DFT results

harmonic transition-state theory on optB88-vdW//rev-vdW-DF2 run on reaction Mo((CH3)3CN)2(N(CH3)2)2* + O* → Mo(CH3C(CH2)(CH3)N)((CH3)3CN)(N(CH3)2)2* + OH* on Mo(110) precovered with 4.6 O per nm², in-plane cell area 1.75 nm² (remark: the same calculation in rev-vdW-DF2 missed its lab check on clean surfaces' barriers; may be too fast, as any rise to the separated fragments isn't counted) finished: log10 of the forward rate constant in s⁻¹ (200 °C, per site at unit coverages) = -8.0, log10 of the forward rate constant in s⁻¹ (300 °C, per site at unit coverages) = -4.4, log10 of the forward rate constant in s⁻¹ (400 °C, per site at unit coverages) = -1.9
DFT (r2SCAN) run on a-InGaZnO4 model prepared by cooling at 3 K/ps, Zn atom (with a share of the trapped electrons; neighbours O at 1.97, 1.99 and 2.17 Å; nearest metal Ga at 2.66 Å; 1.49 Å from the defect) at an O vacancy (charge 0; the missing O was bonded to 1 Ga and 2 Zn; nearest metals Zn at 1.5 Å, Ga at 1.7 Å, Zn at 1.9 Å, Zn at 3.2 Å and Zn at 3.5 Å) (remark: a learned potential made the glass) finished: gain of s electrons in the atom's sphere (relative to the same atom without the defect) = 0.05